| Formula | Symmetry | System | Method | Remark | Result |
|---|---|---|---|---|---|
| hydroxylated anatase TiO2(001), with 4.7 terminal OH per nm² | - | surface O atom (bonded to H, and to C of the adsorbate; accepting an H bond from O, donating an H bond to O; 1.4 Å above the adsorbate-free surface's top heavy atom) beside reacted butanal (turned into C4H9O2 (with OH from the slab, on Ti)), coverage 0.78 per nm² | r2SCAN on r2SCAN+rVV10 geometries | the real surface's full reconstruction is left out; other products may be lower | ground-state Bader charge of O -1.21 e; Bader charge of O with the core hole (hole charge included) -0.74 e |
| HZO (HfZrO4) | No. 7 | V_{O}-La_{Zr} associate, polar orthorhombic phase, Hf and Zr in alternate (001) planes, charge -1, on the O site with 2 Zr at 2.04 to 2.16 Å and 1 Hf at 2.13 Å, atom: O with 2 Hf at 2.09 to 2.21 Å, 1 Zr at 2.17 Å and 1 La at 2.48 Å, 2.5 Å from the defect | r2SCAN meta-GGA | the vacancy's electrons may be shared out unevenly | ground-state Bader charge of O -1.34 e; O Bader charge variation ΔQ with respect to the perfect lattice 0.00 e |
| Ti3AlC(001)/monoclinic HfO2(001)/Ti3AlC(001) | - | O atom (bonded to 1 Al at 2.01 Å, 1 Ti at 2.03 Å and 2 Hf at 2.09 to 2.12 Å; 2.4 Å from the defect's centre; 1.5 Å into the monoclinic HfO2(001) from the electrode's outer plane) at interstitial H (1.8 Å into the monoclinic HfO2(001) from the electrode's outer plane) in a stack | r2SCAN meta-GGA | one small model of the interface; the stack's own moments are left out | ground-state Bader charge of O -1.48 e; core-hole-induced increase in on-site electron occupation for bands within about 1 eV of E_F 0.00 |
| molybdenum phosphide (MoP) | No. 187 | migration of the O interstitial, at the highest saddle for diffusion in three dimensions, O next to 1 P and 1 Mo | r2SCAN meta-GGA | - | q_Bader(O) -1.42 e; Bader atomic volume of oxygen 8.7 Å³ |
| monoclinic ZrO2 | P21/c | C on O's site next to La on Zr's site, charge +3, on the O site with 3 Zr at 2.05 to 2.16 Å, atom: O with 1 C at 1.32 Å, 2 Zr at 2.30 to 2.32 Å and 1 La at 2.46 Å, 1.3 Å from the defect | r2SCAN meta-GGA | - | ground-state Bader charge of O -1.32 e; O Bader charge variation ΔQ with respect to the perfect lattice -0.02 e |
| baddeleyite-type hafnia | - | N_{i}-Nb_{Hf} associate, charge 0, on the O site with 3 Hf at 2.04 to 2.14 Å, atom: O with 1 N at 1.47 Å, 1 Nb at 2.01 Å and 2 Hf at 2.18 to 2.68 Å, part of the defect | r2SCAN meta-GGA | - | ground-state Bader charge of O -0.80 e |
| fluorinated hexagonal (wurtzite) ZnO(10-10) with a surface F density of 11.9 nm⁻² | - | surface O atom (bonded to O and 2 Zn; 2.2 Å below the adsorbate-free surface's top heavy atom; one of 2 alike) beside reacted F2 (split into 2 × F (on Zn)), coverage 0.75 per nm² | r2SCAN on r2SCAN+rVV10 geometries | the surface is metastable, as it has a lower form; other products may be lower | ground-state Bader charge of O -0.68 e; highest minus lowest initial-state O 1s core-level shift (CLS) among like atoms 0.24 eV |
| clean (100) surface of silicon with p(2×2) ordering of buckled dimers | - | O atom (bonded to Mo, and to Si of the surface; O-Mo 1.89 Å, O-surface Si 1.68 Å) of intact adsorbed MoO2Cl2, coverage 0.85 per nm² | r2SCAN on r2SCAN+rVV10 geometries | at best metastable, as a reacted form is lower; less sure, as electrons probably drifted into a level that the hole pulls down | Bader charge of O with the core hole (hole charge included) -0.84 e; Bader electrons gained by the adsorbate upon core-hole creation (overestimates the charge transfer) 0.40 |
| titanium silicon carbide (Ti3SiC2) | No. 194 | point defect O_{i}, another low site, O next to 3 Si and 2 Ti, 1.77 Å from the nearest ideal Si site | r2SCAN meta-GGA | - | q_Bader(O) -1.70 e; Bader atomic volume of oxygen 10.7 Å³ |
| cubic Sc2O3 | Ia-3 | Al on Sc's site next to F on O's site, charge -1, on the Sc site with 6 O at 2.12 Å | r2SCAN meta-GGA | - | net atomic charge from Bader analysis for one O atom 3.3 Å from the center of the defect -1.39 e; average net Bader charge of 2 oxygen atoms at a distance of 3.4 Å from the defect centre -1.39 e; net atomic charge from Bader analysis for one O atom 3.6 Å from the center of the defect -1.40 e; net atomic charge from Bader analysis for one Sc atom 3.8 Å from the center of the defect 2.06 e; net atomic charge from Bader analysis for one Sc atom 3.9 Å from the center of the defect 2.06 e; net atomic charge from Bader analysis for one Sc atom 4.3 Å from the center of the defect 1.95 e |
| OH-terminated α-Al2O3(0001) with terminal and bridging OH densities of 5.1 and 5.1 nm⁻², respectively | - | surface O atom (bonded to H and Al, and to B of the adsorbate; accepting an H bond from O; 0.1 Å below the adsorbate-free surface's top heavy atom; one of 2 alike) beside reacted BCl3 (split into BCl2 (on O) and Cl (on Al)), coverage 0.73 per nm² | r2SCAN on r2SCAN+rVV10 geometries | other products may be lower | ground-state Bader charge of O -1.48 e; Bader charge of O with the core hole (hole charge included) -0.91 e; highest minus lowest initial-state O 1s core-level shift (CLS) among like atoms 0.20 eV |
| La2O3(0001) (hexagonal, hydroxylated, 10.0 OH/nm²) | - | O atom (in C6H19N3OTa; bonded to H and Ta, and to 2 La of the surface; donating an H bond to O) of the adsorbed product of the step O-Ta(NMe2)4* + H2O → O-Ta(NMe2)3(OH)* + HNMe2 (earlier: Ta(NMe2)5 binds at O-H and loses NMe2 as HNMe2), coverage 0.83 per nm² | r2SCAN on r2SCAN+rVV10 geometries | one of several forms of this termination; the surface is metastable, as it has a lower form; the product may have lower forms; a little less sure, as it converged slowly | Bader charge of O with the core hole (hole charge included) -0.85 e; Bader electrons gained by the adsorbate upon core-hole creation (overestimates the charge transfer) 0.19 |
| bare Si0.5Ge0.5(100), with buckled dimers (p(2×2)) | - | O atom (in C5MoO5; bonded to C; one of 5 alike) of reacted Mo(CO)6 (split into C5MoO5 (on Ge and Si) and CO (on Si)), coverage 0.82 per nm² | r2SCAN on r2SCAN+rVV10 geometries | one random arrangement of the alloy; other products may be lower | ground-state Bader charge of O -1.17 e; highest minus lowest initial-state O 1s core-level shift (CLS) among like atoms 0.22 eV |
| (101) surface of α-cristobalite SiO2 with a single-silanol density of 4.9 nm⁻² | - | O atom (in C4H12NO3Si; bonded to H and O; accepting an H bond from O, donating an H bond to O) of the adsorbed product of the step O-SiH2(NHtBu)* + O3 → O-SiH(NHtBu)(OOOH)* (earlier: SiH2(NHtBu)2 binds at O-H and loses NHtBu as tBuNH2), coverage 0.61 per nm² | r2SCAN on r2SCAN+rVV10 geometries | the product may have lower forms | ground-state Bader charge of O -0.62 e |
| beta-gallium(III) oxide | - | Zn_{Ga}-Sn_{Ga} associate, charge 0, on the Ga site with 6 O at 1.94 to 2.07 Å | r2SCAN meta-GGA | - | net atomic charge from Bader analysis for one O atom 1.3 Å from the center of the defect -1.29 e; net atomic charge from Bader analysis for one O atom 1.5 Å from the center of the defect -1.30 e; net atomic charge from Bader analysis for one O atom 2.5 Å from the center of the defect -1.29 e; average net Bader charge of 3 oxygen atoms at a distance of 2.6 Å from the defect centre -1.31 e; net atomic charge from Bader analysis for one Ga atom 2.8 Å from the center of the defect 2.00 e; average net Bader charge of 4 oxygen atoms at a distance of 3.4 Å from the defect centre -1.30 e |
| Ir(111), with a quarter layer of O in fcc hollows (2×2) | - | surface O atom (bonded to Ir, and to C and Ir of the adsorbate; 0.8 Å above the adsorbate-free surface's top heavy atom) beside intact adsorbed (1,3-cyclohexadiene)(methylcyclopentadienyl)iridium, coverage 0.98 per nm² | r2SCAN on r2SCAN+rVV10 geometries | partly dissociated, with a bond stretched by over 18%; a bond of the surface opens | ground-state Bader charge of O -0.97 e; Bader charge of O with the core hole (hole charge included) -0.67 e |